crystal & space group & case & method & remark & result \\
\hline
gas-phase electron-impact dissociative ionization InF + e⁻ → F⁺ + In + 2e⁻ & - & - & B2GP-PLYP-D3(BJ)//ωB97X-D3(BJ) & not checked against measurements & thermodynamic energy threshold E_thr at 0 K 22.72 eV \\
Al(hfac)Cl2 adsorbed on Al-terminated θ-CuAl2(001) & - & hfac: hexafluoroacetylacetonate & rev-vdW-DF2 & - & adsorption-induced change in zero-point energy -0.05 eV; adsorbate net charge from Bader charge analysis -1.90 e; work-function difference between the surface with and without the adsorbate, one adsorbate per 1.83 nm² 0.55 eV; highest harmonic vibrational frequency of the adsorbate 3084 cm^-1 \\
Pt substituting for one Al atom at a depth of 1.1 Å in Al-terminated Al3Ta(110) & - & - & RPBE on rescaled rev-vdW-DF2 geometries & the same calculation in rev-vdW-DF2 missed its lab check on pure metals & Pt_Al defect formation energy with chemical potentials from solid Pt and solid Al -0.71 eV; seg. energy (ref. like site at depth 4.0 Å, negative favors this site) -0.65 eV \\
iridium & Fm-3m & isolated 4.04 nm thick (100) slab, 21 atomic layers, 300 K, current along [011] & DFT-r2SCAN & not checked against measurements; a lower magnetic state may have been missed & ballistic Landauer conductance per unit width at μ − E_F = -0.2 eV 84.7 G₀/nm; ballistic Landauer conductance per unit width at μ − E_F = -0.1 eV 85.7 G₀/nm; ballistic Landauer conductance per unit width at μ − E_F = +0.1 eV 89.5 G₀/nm; ballistic Landauer conductance per unit width at μ − E_F = +0.2 eV 91.0 G₀/nm \\